Calculated properties

bare Ir(111) slab, surface Ir atom (bonded to 9 Ir, and to C and W of the adsorbate; 0.2 Å above the adsorbate-free surface's top heavy atom; one of 2 alike) beside the adsorbed product of the step W(CO)6 → W(CO)5* + CO*, surface coverage 0.98 nm⁻²
functional: r2SCAN+rVV10
remark: the product may have lower forms
smallest bonded Ir–Ir distance: 2.70 angstrom
longest Ir-Ir bond distance: 2.87 angstrom
d(Ir–C_ads): 2.02 angstrom
d(Ir–W_ads): 2.77 angstrom

Ruddlesden-Popper phase Sr₅Hf₄O₁₃, at zero stress
functional: LDA
remark: not checked against measurements
formation energy with respect to 4 perovskite SrHfO₃ + 1 rock-salt SrO: 109.8 meV per formula unit

outward diffusive transport of B at the mixed Co–Si termination of CoSi(100), 1.3 × 10¹⁴ B atoms/cm², migration from the most favorable site 2.15–4.3 Å deep to the most favorable one no deeper than 2.15 Å
functional: r2SCAN+rVV10 on rescaled rev-vdW-DF2 geometries
remark: not checked against measurements; the slab may have a lower magnetic state; metastable, as a structure with a displaced host atom lies lower; the saddle leads to a state with a displaced host atom; not the effective barrier, as the route passes a lower minimum that would trap the atom
saddle-point energy relative to the initial site, ZPE not included: 0.11 eV

RhF₆* on Al/Rh-terminated RhAl(110) precovered with 5.9 CH₃/nm², 1.01 nm² of surface per periodic cell
functional: r2SCAN+rVV10//rev-vdW-DF2
remark: the same calculation in rev-vdW-DF2 missed its lab check on clean surfaces; a pose with a barely broken bond is lower; an adsorbed state may be short-lived; it may split as it lands
surface binding energy of the adsorbate, Eb (negative if bound): -7.73 eV

T-phase (P42/nmc) Hf₀.₅Zr₀.₅O₂ (100) film with 8 layers of metal ions and vacuum on both sides, indexed with a = 3.6 Å, b = 3.6 Å, c = 5.2 Å, alternating Hf/Zr layers, coverage of 1 NH₃ per 37 Å² surface cell on each side
functional: r2SCAN on r2SCAN+rVV10 geometries
remark: not checked against measurements; it may have no barrier to the lower form; sensitive to the arrangement of H; only metastable
unsigned vacuum potential jump ΔV_vac between opposite faces: 0.00 eV

amorphous In-Ga-Zn oxide (In:Ga:Zn = 2:1:2), In atom (bonded to 5 O at 2.07 to 2.23 Å) (the higher in coupling of 2 such), defect-free, quenched sample 5
functional: r2SCAN
remark: such values missed their lab check, which had only other elements; a learned potential made the glass
quadrupole coupling constant C_Q of ¹¹⁵In: 273 MHz
asymmetry parameter of the nuclear quadrupole interaction: 0.42

gaseous Mo(O)EtCl, name: chloro(ethyl)oxomolybdenum
functional: r2SCAN-D4//ωB97X-D3(BJ)
remark: not checked against measurements; a ground state's spin is unsure; this method's vertical and adiabatic electronic energies are in an impossible order, so at least one is poor
adiabatic electron affinity including structural rearrangement of the anion: 2.52 eV

otherwise H-covered 3C-SiC(001)-2×1, reaction SiH3* → SiH2* + H* (decomposition of an adsorbed fragment; the group's H moves to a surface Si atom that is bonded to its site) at the two atoms of one dimer (Si-SiH3 and bare Si), 1.52 nm² cell
functional: r2SCAN+rVV10
remark: not checked against measurements
reaction energy ΔE: 0.05 eV

alpha-quartz GeO2 in P3121, Si on Ge's site next to Si on Ge's site, charge 0, C1 symmetry, local vibrational mode: the highest of 16
functional: r2SCAN
squared amplitude of the normalised mass-weighted eigenvector on one O atom at a distance of 1.62 Å from the defect Si: 0.74
fractional contribution to the mode's kinetic energy from the defect's other silicon atom: 0.10
KE(Si)/KE(mode) for one of the defect's two Si atoms: 0.07
squared amplitude of the normalised mass-weighted eigenvector on one O atom at a distance of 1.63 Å from the defect Si: 0.03

gaseous FeH(CO), name: carbonylhydridoiron
functional: binary-encounter-Bethe (BEB) theory on G0W0 levels//ωB97X-D3(BJ)
remark: not checked against measurements
peak electron-impact total ionization cross section (TICS): 7.73 Å²
electron energy E_max at peak ionization cross section: 90 eV

Sc in place of one Si atom 2.5 Å below the Si-terminated tetragonal MoSi2(112) surface
functional: rev-vdW-DF2
remark: this method missed its lab check on pure metals
E_f(Sc_Si) with respect to solid Sc and Si: 0.59 eV
E_seg (vs. equivalent site 4.4 Å deep, negative when this site is preferred): -0.20 eV

bare hexagonal La2O3(0001), ordered monolayer of the sulfonic acid C8H18O3S (R-SO3H → RSO3* + H*, R = octyl, H* on a surface anion), 3.74 molecules per nm², 2 per cell
functional: optB88-vdW on rev-vdW-DF2 geometries
remark: not checked against measurements; includes a rearrangement of the surface
reaction energy per molecule relative to the uncoated surface and gas-phase molecules (negative = favorable): -3.55 eV

antipolar orthorhombic (Pbca) Hf0.5Zr0.5O2 with N on 3.12% of the anion sites and compensating vacancies on 1.56% of the O sites, clamped to the polar phase's (001) plane at 0% biaxial strain, in its own lowest orientation, one quasi-random Hf16Zr16O61N2 cell
functional: r2SCAN+rVV10
volume per cation site: 33.56 Å^3
mean in-plane stress (tensile positive): 1.5 GPa

attack of the F⁻ ion on Si(SiH₃)₃–Br (a cluster mimicking halogen-etched silicon) with Si–Br bond cleavage under aqueous conditions, etchant at 1 mol/L, no additional explicit waters, direct adduct-free path
functional: LC-ωPBE-D3(BJ)/SMD//B3LYP-D4
remark: this method missed its lab check; the change with temperature is unreliable; rough, as its top isn't a saddle; with so few waters the barrier may be far off
log10 of the per-bond transition state theory rate in s⁻¹ at 80 °C in 1 M etchant: 8.6

WBr on the Si-precovered (14.5 atoms nm⁻²), Si-terminated tetragonal WSi₂(112) surface, 1.24 nm² of surface per periodic cell
functional: r2SCAN+rVV10//rev-vdW-DF2
remark: the same calculation in rev-vdW-DF2 missed its lab check on clean surfaces; the surface itself rearranges; the layer rearranges into a lower form than its reference; the search may have missed a lower arrangement of the layer
ΔEf (vs. W(s), HBr(g), H₂(g)): -0.91 eV
change in E_ads with respect to the pristine surface (positive = less strongly bound): 0.35 eV

Cu₃Au(1 1 1) surface in No. 221, L1₂ structure, 17.2-Å-thick slab relaxed in the 1×1 cell, cleavage between layers separated by 2.16 Å, mixed Cu/Au outer layers on both sides
functional: r2SCAN
vacuum work function: 4.94 eV

reaction NiO(iPr-dad)* → NiO* + iPr-dad* on Ni(111), iPr-dad: 1,4-diisopropyl-1,4-diazabutadiene
functional: RPBE//rev-vdW-DF2
Ea from the adsorbed reactant: 1.34 eV

anatase (TiO₂), manganese dopant on a titanium site, spin state with total moment 2 μB for defect charge +1 and 3 μB for defect charge 0
functional: HISS
remark: the same atoms are lower as another defect; the spin is unsure; may be a broken-symmetry spin state; the host also self-traps holes; such values missed their lab check
vertical optical transition energy for hole ionization at q = +1: 2.79 eV

wz-AlN containing Mg and Zr at overall cation-site fractions of 25% and 25%, with both dopants limited to every other (0001) cation layer, Al₂₄Mg₁₂Zr₁₂N₄₈ supercell, zero stress
functional: r2SCAN+rVV10
effective coordination number of nitrogen: 3.8
average bond length lav of N: 1.982 angstrom

Mo(N(CH3)2)4 adsorbed on Mo(321) precovered with 6.6 CO per nm², 1.67 nm² of surface per periodic cell
functional: r2SCAN+rVV10//rev-vdW-DF2
remark: the same calculation in rev-vdW-DF2 missed its lab check on clean surfaces; the layer rearranges into a higher form than its reference, and a lower one may exist; an adsorbed state may be short-lived
change in E_ads with respect to the pristine surface (positive = less strongly bound): 1.81 eV

amorphous In-Ga-Zn oxide (In:Ga:Zn = 1:2:1), O atom (bonded to 2 In, 1 Ga and 1 Zn; 3.41 Å from the defect) at interstitial H (charge -1; as a hydroxyl; nearest metals Zn at 2.2 Å, Ga at 2.2 Å, In at 2.7 Å, Zn at 2.8 Å and Ga at 3.1 Å)
functional: HSE06 on r2SCAN geometries
remark: such values missed their lab check; a learned potential made the glass; metals trap two of the electrons, and in HSE06 such forms are almost never as stable as charge +1
¹⁷O quadrupolar coupling constant C_Q: -0.77 MHz

In_As in the vicinity of the HfO₂/InAs(001) (In-terminated) interface, 5.0 Å into the InAs from interface 2, the lower cation-terminated (001) face of InAs against HfO2, at a site bonded to 4 In
functional: HSE06
remark: one site in one model; this method missed its lab check
a_iso (115In, atom with the most spin, q = -1): -114.5 MHz

adsorbed Au2 cluster on the basal plane of monolayer 1T-SnS₂, lowest-energy isomer identified, without surface reaction
functional: rev-vdW-DF2
remark: the same calculation in r2SCAN+rVV10 missed its lab check; rests on an intact structure that is metastable against reacting with the surface
Eb/n relative to isolated adatoms (positive = attractive): 0.29 eV
energy required to detach a single atom from the cluster onto the bare surface as an isolated adatom: 0.58 eV

bare GaN(101̄0) surface, C atom (bonded to H, O and 2 C) of intact adsorbed AlMe2(OiPr), surface coverage 1.01 nm⁻²
functional: r2SCAN+rVV10
remark: at best metastable, as a reacted form is lower
length of the C–H bond: 1.10 angstrom
length of the C–O bond: 1.46 angstrom
d_C-C: 1.51 angstrom
perpendicular height above the outermost heavy atom of the adsorbate-free substrate: 3.0 angstrom